Within optB88-vdW//rev-vdW-DF2, cyclo[C(CHCH)CCHCHCHCH]* + O* → cyclo[C(CCH)CCHCHCHCH]* + OH* on Ru(10-15) (remark: not checked against measurements) is found to have an energy change of the surface reaction, each species adsorbed on its own of -0.02 eV.

the reaction MoO2(CH3C(O)CHC(CH2)O)(acac)* → MoO2(acac)* + CH3C(O)CHC(CH2)O* on Mo(321) (acac: acetylacetonate) was studied in optB88-vdW//rev-vdW-DF2 (remark: this method puts whole depositions too far uphill), where its energy change of the surface reaction, each species adsorbed on its own equals -1.01 eV.

Within optB88-vdW//r2SCAN+rVV10, the reaction O-H* + MoO2Cl2 → O-MoO2Cl* + HCl at a full inhibitor layer of butylphosphonic acid (bound by BuPO3H2 + OH* → PC4H10O3* + H2O; 3.4 per nm²) on amorphous SiO2 with 4.1 OH per 100 Å² of surface (1.45 nm² periodic slab model) (remark: not checked against measurements; one patch of a glass that a learned potential made; the separated products may be too high; the slab has a lower form) is found to have a ΔE_rxn (separated reactants → separated products) of 0.85 eV.